## La8Rh3Co (R-3m)
SCAN+rVV10 results
N(E) within ~0.4 eV of EF: 0.919 states/eV per atom

## Ti₂FeSi₂ (C2/m, No. 12)
r²SCAN results
minimum nearest-neighbour distance: 2.188 Å

## Al₂RhFe (P4/mmm, No. 123)
r²SCAN results
volume: 12 A^3/atom

## MnPbLi₂Cl₆ (R3̄, No. 148)
BEEF-vdW results
orientationally averaged effective hole mass (harmonic average): 1.104 m_0
largest on-site spin moment: 4.490 μB

## InPt₄Sc₃ (R3̄m, No. 166)
PET-OMat-S (machine-learned potential) results
E_form: -1.1 eV/atom

## W₂NbS₃Se₃ (P3m1, No. 156), neutral W vacancy (site 2 of 2), 36-atom cell
HSE06 results
remark: doubtful: the cells may differ in a second way, such as a distortion that only some of them made, so their differences needn't come from the stated change
N(E) within ~0.4 eV of EF: 0.350 states/eV per atom

## antifluorite Li2S (Fm-3m), (110) surface, 8.0 Å film
WC results
IP: 5.3 eV

## Ni₂IrSb₆ (P3̄1m, No. 162), (112̄0) slab, 9.9 Å film
HSE06 results
remark: doubtful
N(E) within ~0.2 eV of EF: 0.350 states/eV per atom

## InAg₂Au (I4/mmm, No. 139), Pb atom occupying an Ag lattice site, 1 in 18
HSE06 results
substitutional energy: 0.7 eV

## HfCrCN (P3m1, No. 156), neutral Hf vacancy (next to 3 C and 3 N), 48-atom cell
r²SCAN results
remark: doubtful
N(E) within ~0.4 eV of EF: 0.246 states/eV per atom
spin polarisation of the electronic states near the Fermi level: 70.91 %
net μ_spin per cell: 29.75 μB

## In4Ga3Sb7 (R3), neutral Sb vacancy (site 1 of 3), 28-atom cell, from the pure elements
HSE06 results
remark: doubtful: it includes the strain energy of another functional's geometry
energy of formation: 3.0 eV

## AlMn₃B₄ (Pmmm, No. 47), neutral Al vacancy, 32-atom cell
r²SCAN results
N(E) within ~0.4 eV of EF: 0.476 states/eV per atom
spin polarisation of the electronic states near the Fermi level: -23.90 %